Formula, Symmetry, Case, Method, Result
InAl5P2As4, P3m1, "-1.5% biaxial strain in the (0001) plane, other dimensions held", HSE06, avg. NN distance rNN 2.410 Å; minimum first-shell coordination distance d_min of Al 2.360 Å; largest Al–ligand distance in the first coordination shell 2.441 Å
Sr2GaP2O8F2, P21/c, "+1.5% biaxial strain in the (001) plane, other dimensions held", r2SCAN, avg. NN distance rNN 1.738 Å; minimum first-shell coordination distance d_min of Ga 1.876 Å; largest Ga–ligand distance in the first coordination shell 1.985 Å
SnCu3In2Sb3, #8, "uniaxial strain ∥ [010]: +3%, transverse dimensions constant", r2SCAN, avg. NN distance rNN 2.768 Å; minimum first-shell coordination distance d_min of Cu 2.742 Å; largest Cu–ligand distance in the first coordination shell 2.994 Å
beta-moly disilicide, -, "(10-10) biaxial strain, ε∥ = +1.6%, ε⊥ = 0", HSE06, avg. NN distance rNN 2.577 Å; minimum first-shell coordination distance d_min of Mo 2.586 Å; largest Mo–ligand distance in the first coordination shell 2.695 Å
chalcopyrite cadmium tin diarsenide, #122, "(110) biaxial strain, ε∥ = +1.5%, ε⊥ = 0", PBEsol, avg. NN distance rNN 2.649 Å; minimum first-shell coordination distance d_min of Cd 2.659 Å; largest Cd–ligand distance in the first coordination shell 2.669 Å
Sr3Au6Zn3AlGa2, F222, "-1.5% biaxial strain in the (010) plane, other dimensions held", r2SCAN, avg. NN distance rNN 2.725 Å; minimum first-shell coordination distance d_min of Zn 2.582 Å; largest Zn–ligand distance in the first coordination shell 2.592 Å
GaAu, #11, in the unit cell of AuAl, r2SCAN, avg. NN distance rNN 2.597 Å; first-shell ⟨d⟩ at the Ga site 2.701 Å
Ir6NbTi5, #71, in the unit cell of Ti5NbCo6, r2SCAN, avg. NN distance rNN 2.493 Å; average Ir-site bond length (13 nearest neighbors) 2.683 Å
AlNi6Mg5, #71, in the unit cell of Mg5Pt6Al, r2SCAN, avg. NN distance rNN 2.630 Å; first-shell ⟨d⟩ at the Ni site 2.811 Å
gallium sesquitelluride, #70, in the unit cell of Sc2Te3, PBEsol, avg. NN distance rNN 2.713 Å; average Ga-site bond length (6 nearest neighbors) 2.879 Å
Ag2PtTi, #11, in the unit cell of TiPtCo2, r2SCAN, avg. NN distance rNN 2.566 Å; average Ag-site bond length (12 nearest neighbors) 2.657 Å
CrSnInCl6, #143, +4.5% [1-100]/[11-20] shear strain, r²SCAN+rVV10, avg. NN distance rNN 2.466 Å; minimum first-shell coordination distance d_min of Sn 2.673 Å; largest Sn–ligand distance in the first coordination shell 3.196 Å
methane, #217, at 1.5 GPa, HSE06+D3, avg. NN distance rNN 1.087 Å; minimum first-shell coordination distance d_min of C 1.087 Å; largest C–ligand distance in the first coordination shell 1.087 Å
sodium thiochromite, #164, in the unit cell of NaRhS2, r2SCAN, avg. NN distance rNN 2.532 Å; average Cr-site bond length (6 nearest neighbors) 2.440 Å
Si4GeSn3, #156, "(0001) biaxial strain, ε∥ = +1.6%, ε⊥ = 0", r2SCAN, avg. NN distance rNN 2.531 Å; minimum first-shell coordination distance d_min of Ge 2.548 Å; largest Ge–ligand distance in the first coordination shell 2.688 Å
SbSe, Imm2, "-4.5% biaxial strain in the (010) plane, other dimensions held", r²SCAN+D3(BJ), avg. NN distance rNN 2.665 Å; minimum first-shell coordination distance d_min of Sb 2.665 Å; largest Sb–ligand distance in the first coordination shell 2.941 Å
V2Ni12Si7, P-3, on the lattice of Hf2Ni12Si7, r2SCAN, avg. NN distance rNN 2.305 Å; average V-site bond length (20 nearest neighbors) 3.013 Å
Pb5SrTe6, #12, in the unit cell of SrCa5Te6, r2SCAN, avg. NN distance rNN 3.206 Å; average Pb-site bond length (6 nearest neighbors) 3.216 Å
GaAl2In3N5As, #8, "uniaxial strain ∥ [010]: -1.5%, transverse dimensions constant", r2SCAN, avg. NN distance rNN 2.030 Å; minimum first-shell coordination distance d_min of Ga 2.022 Å; largest Ga–ligand distance in the first coordination shell 2.314 Å
As4Te3S3, #8, "(001) biaxial strain, ε∥ = +2.4%, ε⊥ = 0", HSE06+D3, avg. NN distance rNN 2.448 Å; minimum first-shell coordination distance d_min of Te 2.668 Å; largest Te–ligand distance in the first coordination shell 3.083 Å
Cd5SeTe4, I-4, +6.75% shear strain between [110] and [001], r2SCAN, avg. NN distance rNN 2.749 Å; minimum first-shell coordination distance d_min of Cd 2.667 Å; largest Cd–ligand distance in the first coordination shell 2.867 Å
hafnium sesquioxide, #12, "uniaxial strain ∥ [010]: +1.5%, transverse dimensions constant", r2SCAN, avg. NN distance rNN 2.139 Å; minimum first-shell coordination distance d_min of Hf 2.107 Å; largest Hf–ligand distance in the first coordination shell 2.240 Å
Cd4N2Se, #63, in the unit cell of Ca4N2Se, r2SCAN, avg. NN distance rNN 2.475 Å; first-shell ⟨d⟩ at the Cd site 2.476 Å
SnSeTe, -, "sheet, +3% biaxial strain in its plane", r²SCAN+rVV10, avg. NN distance rNN 2.843 Å; geometric thickness (center to center of the outermost atoms) 9.762 Å; minimum first-shell coordination distance d_min of Se 2.797 Å; largest Se–ligand distance in the first coordination shell 2.797 Å